Computed values

When the point defect Fe(Y) in cubic Y2O3 (charge 0, spin 5/2, on the Y site with 6 O at a mean 2.28 Å, about S6 symmetry, nucleus: Y with 6 O at 2.24 to 2.34 Å, 3.97 Å from the atom with the most spin, mean of 6 alike) is calculated with HSE06 hybrid DFT (remark: hardly checked against measurements for such a metal; the isotropic part lacks core polarization), the ⁸⁹Y hyperfine A-tensor eigenvalue of smallest magnitude is -0.35 MHz, the intermediate-magnitude principal component of A(⁸⁹Y) is -0.41 MHz and the yttrium-89 principal hyperfine coupling of greatest magnitude is -0.71 MHz.
When the Hf(Al)–Y(Al) complex in corundum (Al2O3) (charge 0, spin 1/2, about C3 symmetry, nucleus: Y with 6 O at 2.09 to 2.28 Å, part of the defect, 2.82 Å from the atom with the most spin) is calculated with HSE06 hybrid DFT (remark: hardly checked against measurements for such a metal; the orbital term is left out, and may be large; the isotropic part lacks core polarization), the ⁸⁹Y hyperfine A-tensor eigenvalue of smallest magnitude is -12.9 MHz, the intermediate-magnitude principal component of A(⁸⁹Y) is -12.9 MHz and the yttrium-89 principal hyperfine coupling of greatest magnitude is -16.3 MHz.